Calculations on MgZnO2 (Pmc21) with Sn on 3.12% of the Mg sites (6.6×10²⁰ cm⁻³) (ordered alloy, periodic array of neutral dopants, at the undoped r2SCAN lattice, no spin-orbit coupling) with DFT-r2SCAN (remark: not checked against measurements; the conduction band edge is ill-defined) yield a doping-induced shift of the lowest level of the split conduction band edge of -1.219 eV, a spectral weight carried by the lowest level arising from the conduction-band-edge splitting of 23 %, a doping-induced shift of the second-lowest level of the split conduction band edge of 0.285 eV and a spectral weight (split conduction band edge, 2nd-lowest level) of 75 %. With ωB97M-V/SMD//B3LYP-D4, we obtain for the second transition state in the aqueous oxidation of the Si-H bond of Si(OH)-H on an edge of a ten-atom cage cut from silicon and capped with H, as on a (100) face (a cluster model of silicon) by peracetic acid with HF (3 further explicit waters, etchant at 1 mol/L, its parts already together, multistep oxidation; at this point: H-O forms, Si-H breaks, O-O breaks and 4 H transfers) a Si–H(leaving group) Wiberg bond index of 0.60, an IAO charge on the central Si atom of 0.82 e and a partial charge on the leaving hydrogen from intrinsic atomic orbital analysis of -0.15 e. Calculations on wurtzite-structure GaN containing 8.33 at.% magnesium and 8.33 at.% silicon relative to total cations ((0001)-oriented film at +2% biaxial strain, single Ga$_{40}$Mg$_{4}$Si$_{4}$N$_{48}$ special quasirandom structure, monodomain) with DFT (LDA) (remark: not checked against measurements) yield a stiffness matrix element C11 of 318 GPa, a stiffness matrix element C12 of 104 GPa, a stiffness matrix element C13 of 93 GPa, a stiffness matrix element C33 of 342 GPa and a stiffness matrix element C44 of 96 GPa. With ωB97M-V/SMD//B3LYP-D4, we obtain for transition state 2 for Hf-N bond breaking by aqueous HF in the oxidized Hf-nitride surface model cluster HfF$_{3}$-NHHf(OH)$_{3}$ (3 further explicit waters, etchant at 1 mol/L, a path on which the metal first binds the new group; at this point: Hf-N breaks) a Hf–N(leaving group) Wiberg bond index of 0.05, an IAO charge on the central Hf atom of 1.95 e and a partial charge on the leaving nitrogen from intrinsic atomic orbital analysis of -0.97 e. With r2SCAN+rVV10//rev-vdW-DF2, we obtain for O2 adsorbed on Rh(111) precovered with 9.9 CO per nm² (1.01 nm² cell) (remark: the same calculation in rev-vdW-DF2 missed its lab check on clean surfaces; an adsorbed state may be short-lived; the slab's lower magnetic state isn't used) a ΔE$_{ads}$ relative to the clean surface (positive = weaker adsorption) of 0.62 eV. With DFT-r2SCAN, we obtain for a pair made of interstitial oxygen and a silicon-on-yttrium substitution in C-type yttria (charge +1, C1 symmetry, local vibrational mode: the 2nd highest of 5, mainly a stretch of O-Si) a proportion of the vibrational mode's kinetic energy localised on the silicon of the defect of 0.43, a proportion of the vibrational mode's kinetic energy carried by an O neighbour 1.65 Å away from the Si of the defect (greatest share of 3 such neighbours) of 0.38, a fraction of the mode's kinetic energy on an O atom 1.65 Å from the defect's Si (2nd largest fraction among 3 such atoms) of 0.11, a mode kinetic energy fraction on O at 1.65 Å from the defect Si atom (3rd highest value among 3 such neighbors) of 0.04 and a vibration angle of the defect's Si atom from a ⟨110⟩ direction of 20 °. Calculations on CH2CN adsorbed on Al/Cu-terminated η2-CuAl(001) (axes b < c < a) with r2SCAN+rVV10//rev-vdW-DF2 (remark: the same calculation in rev-vdW-DF2 missed its lab check) yield an energy of formation from CH$_{4}$(g), NH$_{3}$(g) and H$_{2}$(g) of 2.41 eV. Calculations on the gas-phase dissociative ionization e⁻ + BPhCl2 → BCl2⁺ + Ph + 2 e⁻ with PBE0-D3(BJ)//ωB97X-D3(BJ) (remark: not checked against measurements) yield a thermochemical threshold E$_{th}$(0 K) of 12.41 eV. Calculations on an O atom (bonded to 3 Ga; 1.91 Å from the defect) at an O vacancy (charge +2; the missing O was bonded to 1 In and 2 Ga; nearest metals Ga at 2.1 Å, Ga at 2.2 Å, In at 2.9 Å, In at 3.3 Å and Ga at 3.4 Å) in amorphous In-Ga oxide (In:Ga = 1:2) with DFT-r2SCAN (remark: such values missed their lab check; a learned potential made the glass) yield a ¹⁷O QCC (C_Q) of -3.33 MHz and a η$_{Q}$ of 0.86. Calculations on an H atom (neighbours Ga at 1.82 Å (which has 4 O), In at 1.88 Å (5 O); nearest O at 2.37 and 2.42 Å; H at 1.58 Å) at an O vacancy with two H 3.6 and 3.9 Å away (charge +2; as one H on metal and a hydroxyl; the missing O was bonded to 1 In and 3 Zn; the metals nearest to the vacant site are Zn at 1.7 Å, Zn at 2.2 Å, Zn at 2.2 Å, In at 2.5 Å and Zn at 3.0 Å) in amorphous In-Ga-Zn oxide (In:Ga:Zn = 2:1:3) with LAK on r2SCAN geometries (remark: such values missed their lab check, which had only other elements; a learned potential made the glass) yield a ²H quadrupolar coupling constant (C_Q) of 0.068 MHz and a η$_{Q}$ of 0.26. With r2SCAN+rVV10, we obtain for initially unpassivated molybdenum (100) surface with hydrogen adsorbed to an areal density of 2.5 atoms/nm² (0.79 nm^2 surface supercell) (remark: from a provisional projection; r2SCAN+rVV10's magnetism here may be an artefact) a mean H-Mo ICOHP for added H bonded to 2 Mo of -2.07 eV and an ICOBI-derived mean bond order of H–Mo bonds formed by added H having 2 Mo in the first coordination shell of 0.33. Calculations on titanium on Al sites in the RuAl(110) / Ta-terminated WC-type TaN(0001) coincidence interface (interfacial solute density of one atom per 1.51 nm², 6:10 surface cells in coincidence at 24.7°, TaN side strained by 1.6% and -0.5%) with DFT-r2SCAN (remark: not checked against measurements; an idealized interface, with no sites tried inside the TaN) yield an impurity segregation energy at the most favourable site with respect to a substitutional lattice site in bulk RuAl (negative = exothermic) of 0.03 eV. With DFT-r2SCAN, we obtain for a Zn atom (bonded to 4 O; 2.95 Å from the defect) at interstitial H (charge -1; as H on metal; nearest metals Zn at 1.6 Å, Zn at 1.7 Å, Zn at 2.9 Å, Zn at 3.1 Å and Zn at 3.2 Å) in a-In–Ga–Zn–O with cation ratio In:Ga:Zn = 1:3:6 (remark: such values missed their lab check; a learned potential made the glass; usually not the lowest form at this charge; includes a lasting rearrangement of the glass) a C_Q(⁶⁷Zn) of 25.0 MHz and a η$_{Q}$ of 0.45. With r2SCAN+rVV10, we obtain for the ligand transfer F* + Hacac → acac* + HF, which hands acac to a top Ga atom (originally bonded to 3 N and 3 F) on (0001) surface of GaN with an F : top-Ga ratio of 3 : 4 (1.40 nm^2 surface supercell) (remark: the polar slab has an unscreened field) a ZPE correction to the adsorption energy before reaction of 0 eV. Calculations on an iron-on-gallium substitution in indium gallium zinc oxide in R3m, No. 160 (ordered configuration, +1 charge state, 4 unpaired spins, carrier scattering excluded, defect density 1e20 cm⁻³) with PBEsol (partly with r2SCAN force constants) + T-matrix and Boltzmann transport (remark: the same calculation in r2SCAN missed its lab check on dopants that give free carriers; the defect's scattering is probably a little low; leaves out scattering by the defect's spin or reorientation; the change in the bonds probably reaches beyond the atoms calculated; the real, disordered material conducts heat much less well) yield an avg. phonon-defect scattering rate (ΔIFC only, f = 1.5 THz) of 0.30 ns⁻¹. With r2SCAN+rVV10, we obtain for MoCl$_{5}$ adsorbate on the clean (0001) surface of titanium (molecularly adsorbed at 0.84 per nm²) (remark: the slab's magnetism is unchecked; the slab's magnetism is probably much exaggerated; at best metastable, as a reacted form is lower in r2SCAN+rVV10) a work function change upon adsorption of 0.98 eV and an adsorbate magnetic moment, Hirshfeld spin analysis, magnitude of 0.16 Bohr magnetons. With DFT-r2SCAN, we obtain for the V_Ti–S complex in titanium carbide in Fm-3m, No. 225 (S coordinated by 5 Ti and 6 C, host C displaced from the lattice sites) a S vibrational energy ħω (lowest of three modes, frozen host lattice) of 47 meV, an intermediate ħω of the three localized S modes in a rigid host lattice of 56 meV and an energy of the highest of the three local vibrational modes of S in a frozen host lattice of 56 meV. With DFT-HSE06, we obtain for Al on Ge's site next to Si on Ge's site in rutile GeO2 in P42/mnm (charge 0, spin 1/2, about Cs symmetry, nucleus: Si with 6 O at 1.75 to 1.94 Å, part of the defect, 1.94 Å from the atom with the most spin) (remark: the isotropic part lacks core polarization) an isotropic hyperfine constant a(²⁹Si) of 14.7 MHz and a ²⁹Si anisotropic HFCC A$_{aniso}$ (A∥ = A$_{iso}$ + 2A_aniso) of -0.36 MHz. With HISS, we obtain for a ruthenium interstitial defect in c-silicon (spin-polarized, total moment 1 μB at charge state +1 and 2 μB at charge state 0) a generalised configuration coordinate offset ΔQ between the +1 and 0 charge states of 0.75 amu^½ Å and a max. atomic displacement, +1/0 of 0.04 angstrom. Calculations on the etch step (*Ge)2(*SiH)Ge• + CH3Cl(g) → (*Ge)2(*SiH)GeCl + CH3(g) (the dangling bond taking Cl from CH3Cl) on Si$_{0.5}$Ge$_{0.5}$(100)-(2×1):H (one H per dimer atom) (supercell cross-section 1.22 nm²) with transition-state theory on HSE06-D3(BJ)//r2SCAN+rVV10 (remark: this method missed its lab check on barriers; one random arrangement of the alloy; semilocal DFT tends to lower or remove radicals' barriers) yield a log10(r/s⁻¹) for barrier crossing per vacant site from the gas at 1 Torr and 25 °C of -2.2, a log10(r/s⁻¹) for barrier crossing per vacant site from the gas at 1 Torr and 250 °C of 0.4, a log10(r/s⁻¹) for barrier crossing per vacant site from the gas at 1 Torr and 600 °C of 2.0, a log base 10 of the per-second reaction rate constant of the adsorbed species at 25 °C of 2.9, a log base 10 of the per-second reaction rate constant of the adsorbed species at 250 °C of 7.2 and a log base 10 of the per-second reaction rate constant of the adsorbed species at 600 °C of 9.5. With RPBE on r2SCAN geometries, we obtain for a rhenium-on-silicon substitution in cobalt disilicide in Fm-3m, No. 225 (remark: not checked against measurements) a Re impurity formation energy, referenced to bulk Re and bulk Si of 0.74 eV. With rev-vdW-DF2//r2SCAN+rVV10, we obtain for the reaction Ga(acnac)* + F* + Hacnac(g) → Ga(acnac)2* + HF(g) (acnac = 4-iminopent-2-en-2-olate) at a top Ga atom (originally bonded to 5 F) on (01-12) GaF$_{3}$ at the fivefold site (2.01 nm^2 surface supercell) (remark: not checked against measurements; a state may be metastable) a ΔE of ligand uptake of 0.51 eV. With LAK on r2SCAN geometries, we obtain for an O atom (bonded to 4 In at 2.15 to 2.25 Å) in amorphous oxide of In and Zn in the atomic ratio 5:1 (undefected host, quenched structure no. 6) (remark: such values missed their lab check; a learned potential made the glass) a ¹⁷O QCC (C_Q) of -1.56 MHz. With r2SCAN+rVV10, we obtain for the reaction HCl(g) → HCl(surface, split or whole) on restructured a-SiO$_{2}$ terminated by free OH after adsorption of 5.5 HCl molecules per nm² (1.45 nm^2 surface supercell) (remark: not checked against measurements; a rebuilt layer, which a real surface needn't reach; its edge-sharing tetrahedra may be unusually reactive; one patch of a glass that a learned potential made) a mean reaction energy between zero coverage and this coverage of -0.82 eV and a mean differential reaction energy over the coverage step from 4.1 per nm² to this coverage of -0.41 eV. With LAK on r2SCAN geometries, we obtain for an O atom (bonded to 2 In and 2 Zn at 2.03 to 2.22 Å) in a-In–Ga–Zn–O with cation ratio In:Ga:Zn = 2:1:2 (undefected host, quenched structure no. 5) (remark: such values missed their lab check; a learned potential made the glass; the sign means little, as η is near 1) a ¹⁷O QCC (C_Q) of 2.38 MHz. With optB88-vdW on rev-vdW-DF2 geometries, we obtain for an ordered monolayer of the carboxylic acid C12H25NO2 (R-COOH → RCOO* + H*, R = 11-aminoundecyl, H* on a surface anion) on uncoated rutile-phase SnO$_{2}$(110) (areal density 4.66 nm⁻², 2-molecule supercell) (remark: this kind of calculation missed its lab check; sensitive to the slab's thickness; such changes were mostly too negative; not every molecule is bonded to the surface; protons moved, so the layer isn't quite the equation's product) a ΔΦ (vacuum level shift, no band bending) of -3.22 eV. Calculations on diamond:Ge (Fd-3m host, 0.781% Ge occupancy of the C sites, 1.4×10²¹ dopants per cm³) (regularly spaced neutral dopants, constrained to the pristine r2SCAN cell, no SO coupling) with LAK on r2SCAN geometries (remark: not checked against measurements) yield a change in VBM energy due to doping, with the host atom cores as reference of 0.140 eV, a fraction of spectral weight preserved at the valence band edge of 90 %, a projection of the VBM state onto Ge of 4.5 %, a CBM energy of the doped crystal relative to the pristine CBM, after alignment at the host cores of -0.008 eV, an unfolded weight at the conduction band edge E$_{c}$ of 98 % and a germanium character of the conduction band edge of 2.2 %. Calculations on substitutional As on the Si site near the Si(001) surface covered with Si$_{4}$O$_{5}$N$_{2}$ (site in the amorphous Si$_{4}$O$_{5}$N$_{2}$ film, 1.6 Å off interface 2, bonds to 1 nitrogen and 3 oxygen) with TASK (remark: one site in one model; includes a wider rearrangement of the stack; the same calculation in HSE06 missed its lab check) yield an energy of the 0/-1 charge transition level above the valence-band maximum of silicon of 0.90 eV. Calculations on an intermediate in the gas-phase formation of IrH$_{2}$F$_{4}$ and BH$_{2}$F from IrHF$_{5}$ and BH$_{3}$ via ligand exchange (quartet, whose only reacting bonds are the old B-H and the new B-F) with ωB97X-D3(BJ) yield a distance between the Ir and F atoms whose bond is broken in the reaction of 2.37 angstrom, a Mayer bond order of the Ir–F bond broken in the reaction of 0.08, a distance between the B and H atoms whose bond is broken in the reaction of 1.29 angstrom, a Mayer bond order of the B–H bond broken in the reaction of 0.66, an Ir–H distance (bond formed in the reaction) of 3.41 angstrom and a Mayer bond order of the new Ir–H bond made by the reaction of 0.00. Calculations on Zn on In's site next to interstitial F in bixbyite In2O3 in Ia-3 (in its lowest form at each charge) with DD-r2SCAN (remark: the pair may not be bound; not checked against measurements) yield a (2-/-) level relative to the valence band maximum of 2.27 eV, a ∂(ε(-1/-2) − E$_{VBM}$)/∂P of 0 meV/GPa and a linear pressure coefficient of E$_{CBM}$ − ε(-1/-2) of 36 meV/GPa. Calculations on a gallium-on-beryllium substitution in wurtzite beryllium oxide in P6$_{3}$mc, No. 186 (defect charge -1, conc. 1E20 cm-3, w/o free-carrier scattering, directional avg.) with r2SCAN + T-matrix and Boltzmann transport (remark: this method missed its lab check on dopants that give free carriers) yield a lattice thermal conductivity at 300 K with defect scattering from the mass difference only of 191 W/(m·K). Calculations on a pair made of a scandium-on-aluminum substitution and an oxygen-on-nitrogen substitution in wurtzite aluminum nitride (q = -1, point group Cs) with HSE06 at r2SCAN's lattice yield a mean separation of the defect's oxygen atom from 2 neighbouring aluminum atoms of 1.779 angstrom.